compound & space group & method & remark & B$_0$ [GPa] \\
\hline
Fe$_3$Pt$_8$ & C2/m, monoclinic & PBEsol & - & 251 \\
VIr$_7$ & P$\bar{6}$m2, hexagonal & PBEsol & - & 370 \\
PdTl$_2$F$_6$ & P$\bar{3}$m1, trigonal & BEEF-vdW & - & 17 \\
Zr6CAs & R-3 & r2SCAN & - & 109 \\
YAgSe2 & P-421m & SevenNet-0 (machine-learned potential) & - & 49 \\
ordered Nb$_{0.125}$Ta$_{0.875}$ & P4/mmm, tetragonal & MACE-MPA-0 (machine-learned potential) & - & 196 \\
C12H10Cl2ZnN2O4 & P-1 & rVV10 & - & 22 \\
RhPd7 & Fm-3m & r2SCAN & - & 198 \\
MoNi$_2$Ag & P4/mmm, tetragonal & PET-OMat-S (machine-learned potential) & - & 156 \\
Ta$_2$VO$_6$ & P4$_2$/mnm, tetragonal & PET-OMat-S (machine-learned potential) & not the ground state & 171 \\
MnCo$_4$Al$_5$ & P4/mmm, tetragonal & PET-OMat-S (machine-learned potential) & - & 164 \\
LaCdPS & R$\bar{3}$m, rhombohedral & PET-MAD-S 1.6 (machine-learned potential) & - & 58 \\
La$_2$CuN$_3$ & Immm, orthorhombic & MACE-MPA-0 (machine-learned potential) & - & 134 \\
Ag$_3$Cd$_2$AsO$_6$ & C2/m, monoclinic & MACE-MPA-0 (machine-learned potential) & - & 99 \\
Au$_4$AgSb & C2/m, monoclinic & PET-MAD-S 1.6 (machine-learned potential) & doubtful: it relaxed to a cell whose proportions differ from the given one's by over 8% & 107 \\
ordered Hf$_{0.25}$Zr$_{0.75}$S$_{1.5}$Se$_{0.5}$ & R$\bar{3}$m, rhombohedral & r2SCAN & - & 44 \\
Nb$_4$CrFe$_3$ & P4/mmm, tetragonal & PET-OMat-S (machine-learned potential) & - & 189 \\
RbCoO$_2$ & P6$_3$/mmc, hexagonal & PET-OMat-S (machine-learned potential) & - & 104 \\
Cd$_2$GeSe$_4$ & I$\bar{4}$2m, tetragonal & PBEsol & - & 29 \\
Ti2Nb3Ni5 & P4/mmm & r2SCAN & - & 191 \\
Au$_4$Ag$_2$Sn$_3$ & C2/m, monoclinic & PBEsol & - & 97 \\
ordered Mg$_{0.5}$Cd$_{0.5}$S & Amm2, orthorhombic & PBEsol & - & 28 \\
Mg$_3$S$_2$Se & R3m, rhombohedral & r2SCAN & - & 56 \\
ordered Cd$_{0.4}$Hg$_{0.6}$S$_{0.6}$Se$_{0.4}$ & Imm2, orthorhombic & PET-OMAD-S (machine-learned potential) & - & 55 \\